{"formula": "hexagonal GaN", "case": "(Cd_Ga + Sc_Ga) complex, charge 0, spin 1/2, about Cs symmetry, nucleus: Ga with 4 N at 1.93 to 1.95 Å, 1.95 Å from the atom with the most spin, mean of 2 alike", "xc": "r²SCAN on HSE06 geometries", "remark": "the isotropic part lacks core polarization; in a test radical the isotropic part was over 25% off the all-electron value", "gallium-69 contact hyperfine constant [MHz]": -73.3, "Ga-69 dipolar hyperfine constant A_dip (A∥ = A_iso + 2A_dip) [MHz]": 1.65}
{"formula": "beta-Ga2O3", "sg": "C2/m", "case": "Li on Ga's site next to interstitial H, charge 0, spin 1/2, on the Ga site with 4 O at a mean 1.84 Å, about C1 symmetry, nucleus: Ga with 4 O at 1.83 to 1.86 Å, 3.28 Å from the atom with the most spin", "xc": "r²SCAN on HSE06 geometries", "remark": "the isotropic part lacks core polarization; in a test radical the isotropic part was over 25% off the all-electron value", "gallium-69 contact hyperfine constant [MHz]": -23.2, "Ga-69 dipolar hyperfine constant A_dip (A∥ = A_iso + 2A_dip) [MHz]": 0.67}